Relaxed structures from a DFT study of Ca on Al's site next to Y on Al's site in Al2O3 (R-3c)

They can include metastable forms, forms that only their symmetry keeps from distorting, and reference structures, such as a clean host or a free molecule. Many lattices were held, and may come from another functional. Learned potentials proposed many of the starting structures, and made any amorphous part.

A supercell with the defect (74 Al, 1 Ca, 114 O and 1 Y atoms, net moment 1 μB), relaxed in HSE06:
190
Lattice="4.7596 10.9917 -4.3321 7.1393 -9.6178 -4.3321 -11.8989 -1.374 -4.3321" pbc="T T T"
Al 0.007 0.001 -11.081
Al 0.009 -2.753 -10.614
Al -2.369 1.365 -10.607
Al 2.384 1.367 -10.58
O -3.135 -5.407 -9.761
O -0.921 -4.132 -9.764
O -3.089 -2.899 -9.809
O 1.651 -2.846 -9.757
O -0.691 -1.271 -9.774
O 4.039 -1.248 -9.755
O -3.237 -0.056 -9.827
O 6.227 0.006 -9.772
O -0.711 1.27 -9.775
O -3.101 2.869 -9.767
O -3.12 5.377 -9.753
O 1.463 0.002 -9.747
O 4.039 1.265 -9.748
O 1.655 2.835 -9.735
O -0.93 4.106 -9.745
Al -2.308 -1.404 -8.969
Al -4.79 -5.532 -8.906
Al -0.002 -5.491 -8.902
Al 2.388 -1.365 -8.909
Al 7.136 -1.369 -8.915
Al 0.001 2.744 -8.905
Al 4.76 2.746 -8.898
Al -4.757 2.8 -8.93
Al -2.418 6.86 -8.905
Al -2.434 -4.205 -8.486
Al -4.767 -8.265 -8.427
Al 2.386 -4.11 -8.428
Al -0.004 0.016 -8.426
Al 4.769 0.005 -8.422
Al 9.511 0.006 -8.431
Al -2.387 4.139 -8.421
Al 2.379 4.091 -8.419
Al -4.765 8.265 -8.421
Y -4.684 -0.071 -8.074
O -1.548 -2.733 -7.744
O -1.682 -0.045 -7.674
O -3.835 -9.625 -7.587
O -6.415 -8.366 -7.594
O -1.662 -8.354 -7.566
O -4.042 -6.806 -7.575
O 0.717 -6.751 -7.588
O -6.231 -5.524 -7.593
O -1.472 -5.509 -7.586
O 3.296 -5.471 -7.561
O -4.045 -4.345 -7.589
O 0.726 -4.23 -7.584
O 5.497 -4.23 -7.582
O -6.39 -2.626 -7.596
O 3.119 -2.628 -7.595
O 7.867 -2.638 -7.602
O -3.61 -1.821 -7.628
O 0.94 -1.375 -7.595
O 5.68 -1.388 -7.606
O 10.444 -1.368 -7.604
O -6.689 -0.094 -7.551
O 3.12 -0.11 -7.582
O 7.86 -0.117 -7.603
O 0.736 1.486 -7.576
O 5.493 1.49 -7.585
O 10.266 1.483 -7.614
O -3.907 1.78 -7.563
O 3.308 2.744 -7.578
O 8.066 2.734 -7.591
O -6.221 2.764 -7.585
O -1.417 2.795 -7.581
O 0.744 4.008 -7.569
O 5.48 4.019 -7.59
O -4.049 4.125 -7.604
O -6.42 5.621 -7.587
O -1.658 5.617 -7.571
O 3.111 5.597 -7.583
O -3.834 6.906 -7.582
O -6.411 8.134 -7.595
O -1.646 8.148 -7.599
O -4.031 9.735 -7.569
O 0.916 6.83 -7.513
Al 9.516 -2.739 -6.777
Al -7.149 -6.885 -6.742
Al -2.392 -6.886 -6.729
Al 2.366 -6.846 -6.725
Al -4.77 -2.911 -6.695
Al 0.122 -2.754 -6.675
Al 4.763 -2.752 -6.745
Al -7.201 1.435 -6.711
Al 2.392 1.374 -6.736
Al 7.14 1.368 -6.701
Al -2.32 1.455 -6.737
Al -4.761 5.548 -6.743
Al -0.011 5.478 -6.719
Al 4.76 5.497 -6.739
Al -2.38 9.624 -6.737
Al 2.379 -9.597 -6.255
Al -4.771 -5.554 -6.253
Al -0.016 -5.5 -6.257
Al 4.756 -5.506 -6.255
Al -7.189 -1.359 -6.261
Al 2.401 -1.372 -6.257
Al 7.134 -1.386 -6.278
Al -9.556 2.747 -6.263
Al 0.025 2.761 -6.257
Al 4.776 2.758 -6.256
Al -2.373 6.884 -6.257
Al 7.141 6.873 -6.261
Al -4.726 2.83 -6.248
Al 2.364 6.864 -6.246
Ca -2.35 -1.369 -5.844
O -5.446 -1.436 -5.527
O 6.359 0.069 -5.47
O -3.304 0.417 -5.456
O -5.722 1.413 -5.453
O 6.422 2.692 -5.45
O 4.031 -9.73 -5.44
O 1.641 -8.131 -5.411
O 6.402 -8.147 -5.436
O -0.924 -6.875 -5.414
O 3.83 -6.87 -5.412
O -3.116 -5.674 -5.403
O 1.64 -5.617 -5.416
O 6.402 -5.629 -5.417
O -5.584 -4.074 -5.434
O -0.734 -3.996 -5.429
O 4.057 -4.023 -5.412
O 1.571 -2.815 -5.43
O 6.222 -2.762 -5.422
O -8.067 -2.737 -5.412
O -10.248 -1.481 -5.394
O -0.368 -1.508 -5.371
O 4.036 -1.503 -5.422
O -7.898 0.124 -5.374
O 1.697 0.132 -5.414
O -10.457 1.365 -5.416
O -0.921 1.371 -5.429
O 3.837 1.387 -5.424
O 1.655 2.64 -5.408
O -7.904 2.655 -5.41
O -3.081 2.772 -5.391
O -0.712 4.244 -5.407
O 4.028 4.241 -5.415
O -5.495 4.265 -5.407
O -3.304 5.539 -5.405
O 1.464 5.491 -5.395
O 6.203 5.518 -5.425
O -0.732 6.761 -5.414
O 4.023 6.769 -5.429
O 1.649 8.364 -5.433
O 6.417 8.353 -5.409
O 3.829 9.62 -5.437
O -3.468 -3.048 -5.342
Al 4.754 -8.248 -4.581
Al 2.419 -4.159 -4.572
Al -9.535 0.004 -4.556
Al 0.067 0.03 -4.553
Al 4.719 -0.013 -4.603
Al -4.823 0.055 -4.555
Al 2.379 4.124 -4.571
Al -2.365 4.186 -4.559
Al 4.758 8.252 -4.586
Al -2.38 -4.208 -4.544
Al 2.375 -6.891 -4.085
Al -4.757 -2.815 -4.061
Al 4.767 -2.755 -4.095
Al 0.055 -2.741 -4.059
Al -7.175 1.387 -4.087
Al -2.429 1.443 -4.105
Al 2.399 1.379 -4.086
Al 0.009 5.499 -4.091
Al 4.756 5.503 -4.095
O 3.102 -5.399 -3.254
O -1.658 -2.845 -3.296
O -4.015 -1.259 -3.321
O -6.225 0.009 -3.263
O -1.49 -0.015 -3.337
O 3.25 -0.047 -3.26
O 0.729 1.262 -3.251
O 3.105 5.391 -3.253
O 0.93 -4.125 -3.248
O 3.125 -2.874 -3.237
O 0.744 -1.26 -3.186
O -4.06 1.29 -3.219
O -1.653 2.87 -3.239
O 3.071 2.883 -3.24
O 0.908 4.123 -3.243
Al -2.381 -1.369 -2.415
Al 2.382 -1.393 -2.391
Al -0.01 2.743 -2.406
Al 0.015 -0.009 -1.918
